CoIr7 (space group No. 225), Cu at the Co position, 1-in-4 replacement by HSE06 -> substitution energy E_sub 1.11 eV
In3Al2AsSb4 (space group C2), P substituting for Sb (site 3 of 4), 1 in 12 by LDA (remark: doubtful: it includes the strain energy of another functional's geometry) -> substitution energy E_sub -0.45 eV
CuHf5Sb3 (space group No. 193), Bi at the Sb position, 1-in-12 replacement by r2SCAN -> substitution energy E_sub 1.02 eV
GeS2 (space group P42/nmc), Sc substituting for Ge, 1 in 8 by MACE-MPA-0 (machine-learned potential) (remark: doubtful: it includes the strain energy of another functional's geometry) -> substitution energy E_sub -2.83 eV
Al6N3P2As (space group No. 6), Te at the As position, 1-in-4 replacement by SevenNet-0 (machine-learned potential) -> substitution energy E_sub 0.63 eV
δ′-dititanium nitride, Sr at the Ti position, 1-in-20 replacement by r2SCAN+D3(BJ) -> substitution energy E_sub 4.39 eV
CdPd5P (space group No. 123), S at the P position, 1-in-4 replacement by TM (remark: doubtful: it includes the strain energy of another functional's geometry) -> substitution energy E_sub 1.02 eV
Hf3ZrBi2As2 (space group P3m1), Pb substituting for As (next to 6 Hf), 1 in 8 by r2SCAN -> substitution energy E_sub 2.81 eV
NiAs-type aluminium arsenide (space group No. 194), Si at the Al position, 1-in-18 replacement by BEEF-vdW (remark: doubtful: it includes the strain energy of another functional's geometry) -> substitution energy E_sub 1.09 eV
Cu3Nb4 (space group No. 65), Mo at the Nb position (15-fold site), 1-in-16 replacement by r2SCAN -> substitution energy E_sub 0.49 eV
Al2Ti5C3 MAX phase, Cr at the Al position, 1-in-8 replacement by r2SCAN+rVV10 -> substitution energy E_sub 1.90 eV
beta-lead monoxide (space group No. 57), Re at the Pb position, 1-in-16 replacement by PBEsol (remark: doubtful: it includes the strain energy of another functional's geometry) -> substitution energy E_sub 2.45 eV
Cd3HgSeTe3 (space group P3m1), As substituting for Te (next to 4 Cd), 1 in 12 by r2SCAN -> substitution energy E_sub 1.47 eV
SnNbS2Se2 (space group No. 164), Fe at the Sn position, 1-in-4 replacement by MACE-MPA-0 (machine-learned potential) (remark: doubtful: it includes the strain energy of another functional's geometry) -> substitution energy E_sub 0.27 eV
Cu2MgSrSi2 (space group No. 164), Ag at the Mg position, 1-in-4 replacement by PET-OMAD-S (machine-learned potential) -> substitution energy E_sub 0.65 eV
Pd2InO4 (space group C2/c), Zn substituting for In, 1 in 4 by r2SCAN -> substitution energy E_sub 2.29 eV